AlMeCl2 adsorbed on Ru(0001), with a quarter layer of O in hcp hollows (2×2) (non-dissociative adsorption, θ = 0.99 nm⁻²) was studied in rev-vdW-DF2, where its shortest interfacial Al-O bond, adsorbate Al to substrate O equals 1.78 Å.
Within RPBE//rev-vdW-DF2, the reaction PH2* → PH* + H* on Si-terminated hexagonal MoSi2(10-11) (remark: not checked against measurements; the surface itself rearranges) is found to have an energy of reaction with all species adsorbed separately of 0.04 eV.
Within rev-vdW-DF2, the N in-diffusion saddle point for the mixed Al–Ir termination of IrAl(110) (N areal density 2.0 × 10¹⁴ cm⁻², lowest-energy subsurface site no deeper than 2.15 Å ↔ lowest-energy site at 2.15–4.3 Å depth) is found to have a lower frequency of the two N modes orthogonal to the reaction coordinate in a rigid host of 419 cm-1 and a N local vibrational mode (LVM) frequency, higher of two normal to the migration path, host frozen of 779 cm-1.
atomic F adsorbed on hydroxylated monoclinic HfO2(-111), with 2.3 terminal OH, 2.3 bridging OH and 2.3 H2O per nm² (at an adsorbate coverage of 0.76 per square nanometre) was studied in r²SCAN+rVV10, where its surface deformation energy equals 1.75 eV, its ΔE_int of the deformed adsorbate and slab equals -4.52 eV, its nonlocal vdW term of the adsorption energy equals -0.09 eV, its zero-point vibrational energy difference upon adsorption equals 0.05 eV and its harmonic wavenumber of the highest-frequency adsorbate mode equals 471 cm-1.